* the reaction MoI4(g) + 4 SiH4(g) → MoSi2(s) + 2 SiI2(g) + 8 H2(g): r2SCAN+rVV10//rev-vdW-DF2 (remark: this method missed its lab check, putting depositions too far uphill) electronic reaction energy -0.12 eV, reaction free energy with each gas at 1 bar (200 °C) -3.09 eV, reaction free energy with each gas at 1 bar (300 °C) -3.64 eV, reaction free energy with each gas at 1 bar (400 °C) -4.21 eV
* the reaction Ru(hfac)2(CO)2(g) + SiH4(g) → Ru(s) + SiH3OC(CF3)(CHC(CF3)(O))(g) + Hhfac(g) + 2 CO(g), Hhfac: hexafluoroacetylacetone (enol), hfac: hexafluoroacetylacetonate: RPBE//rev-vdW-DF2 (remark: this method missed its lab check, putting depositions too far uphill) electronic reaction energy 1.35 eV, reaction free energy with each gas at 1 bar (200 °C) -0.52 eV, reaction free energy with each gas at 1 bar (300 °C) -0.90 eV, reaction free energy with each gas at 1 bar (400 °C) -1.28 eV
* reaction Cu(hfac)(vtms)(g) + 1/2 chd(g) → Cu(s) + Hhfac(g) + vtms(g) + 1/2 C6H6(g), Hhfac: hexafluoroacetylacetone (enol), chd: 1,3-cyclohexadiene, hfac: hexafluoroacetylacetonate, vtms: vinyltrimethylsilane, SiC5H12: rev-vdW-DF2 (remark: this method missed its lab check, putting depositions too far uphill) electronic reaction energy -0.13 eV, reaction free energy with each gas at 1 bar (200 °C) -1.01 eV, reaction free energy with each gas at 1 bar (300 °C) -1.18 eV, reaction free energy with each gas at 1 bar (400 °C) -1.35 eV
* the reaction WCl5(g) + 5/4 N2H4(g) → W(s) + 5/4 N2(g) + 5 HCl(g): r2SCAN+rVV10//rev-vdW-DF2 (remark: this method missed its lab check, putting depositions too far uphill) electronic reaction energy 0.68 eV, reaction free energy with each gas at 1 bar (200 °C) -2.41 eV, reaction free energy with each gas at 1 bar (300 °C) -2.92 eV, reaction free energy with each gas at 1 bar (400 °C) -3.45 eV
* reaction Ti(N(CH3)2)3Cp(g) + SiH3N(CH3)2(g) → TiSi(s) + HN(CH3)2(g) + 3 CH3NCH2(g) + 5/2 C2H4(g): rev-vdW-DF2 (remark: this method missed its lab check, putting depositions too far uphill) electronic reaction energy 4.36 eV, reaction free energy with each gas at 1 bar (200 °C) 0.79 eV, reaction free energy with each gas at 1 bar (300 °C) 0.08 eV, reaction free energy with each gas at 1 bar (400 °C) -0.62 eV
* the reaction Pt(CH3)3Cp(g) + 2 CH3CH2OH(g) → Pt(s) + CpH(g) + 2 CH3CHO(g) + 3 CH4(g): RPBE//rev-vdW-DF2 (remark: this method missed its lab check, putting depositions too far uphill) electronic reaction energy -2.04 eV, reaction free energy with each gas at 1 bar (200 °C) -4.24 eV, reaction free energy with each gas at 1 bar (300 °C) -4.63 eV, reaction free energy with each gas at 1 bar (400 °C) -5.01 eV
* reaction Mo(acac)3(g) + 3/4 (CH3)3CNH2(g) → Mo(s) + 3/4 CH3C(CH2)CH3(g) + 3/4 CH3CN(g) + 21/4 C2H4(g) + 3 CO2(g), acac: acetylacetonate: r2SCAN+rVV10//rev-vdW-DF2 (remark: this method missed its lab check, putting depositions too far uphill) electronic reaction energy 7.01 eV, reaction free energy with each gas at 1 bar (200 °C) 0.45 eV, reaction free energy with each gas at 1 bar (300 °C) -0.79 eV, reaction free energy with each gas at 1 bar (400 °C) -2.02 eV
* reaction RhCp(CO)2(g) + 25/2 O3(g) → Rh(s) + 5 CO2(g) + 2 CO(g) + 25/2 O2(g) + 5/2 H2O(g): optB88-vdW//rev-vdW-DF2 (remark: this method missed its lab check, putting depositions too far uphill) electronic reaction energy -42.21 eV, reaction free energy with each gas at 1 bar (200 °C) -47.84 eV, reaction free energy with each gas at 1 bar (300 °C) -49.05 eV, reaction free energy with each gas at 1 bar (400 °C) -50.22 eV
* reaction NiCp(NO)(g) + 2 AlI3(g) + 4 H2(g) → NiAl(s) + AlCp(g) + 1/2 N2(g) + H2O(g) + 6 HI(g): RPBE//rev-vdW-DF2 (remark: this method missed its lab check, putting depositions too far uphill) electronic reaction energy 2.52 eV, reaction free energy with each gas at 1 bar (200 °C) 1.36 eV, reaction free energy with each gas at 1 bar (300 °C) 1.12 eV, reaction free energy with each gas at 1 bar (400 °C) 0.89 eV
* reaction Ni(Me-amd)2(g) + 2 N2H4(g) → Ni(s) + 8 HCN(g) + 9 H2(g), Me-amd: N,N'-dimethylacetamidinate: r2SCAN+rVV10//rev-vdW-DF2 (remark: this method missed its lab check, putting depositions too far uphill) electronic reaction energy 12.89 eV, reaction free energy with each gas at 1 bar (200 °C) 1.18 eV, reaction free energy with each gas at 1 bar (300 °C) -0.75 eV, reaction free energy with each gas at 1 bar (400 °C) -2.69 eV
* reaction Sc(MeCp)3(g) + SiH2Cl2(g) → ScSi(s) + 3 cyclo[C(CH2)CHCHCHCH](g) + 3/2 H2(g) + 2 HCl(g): RPBE//rev-vdW-DF2 (remark: this method missed its lab check, putting depositions too far uphill) electronic reaction energy 5.89 eV, reaction free energy with each gas at 1 bar (200 °C) 2.37 eV, reaction free energy with each gas at 1 bar (300 °C) 1.74 eV, reaction free energy with each gas at 1 bar (400 °C) 1.12 eV
* reaction Ti(N(CH3)2)2Cl2(g) + 6 SiHCl3(g) → TiSi2(s) + 3 SiCl4(g) + 2 CH3NCH2(g) + SiCl2(g) + H2(g) + 6 HCl(g): RPBE//rev-vdW-DF2 (remark: this method missed its lab check, putting depositions too far uphill) electronic reaction energy 8.54 eV, reaction free energy with each gas at 1 bar (200 °C) 4.45 eV, reaction free energy with each gas at 1 bar (300 °C) 3.70 eV, reaction free energy with each gas at 1 bar (400 °C) 2.95 eV
* deposition of solid Ir from one IrH(PF₃)₄(g) and 4 N₂O(g), releasing 4 POF₃(g), 1/2 H₂(g) and 4 N₂(g): rev-vdW-DF2 (remark: this method missed its lab check, putting depositions too far uphill) electronic reaction energy -10.18 eV, reaction free energy with each gas at 1 bar (200 °C) -12.73 eV, reaction free energy with each gas at 1 bar (300 °C) -13.20 eV, reaction free energy with each gas at 1 bar (400 °C) -13.67 eV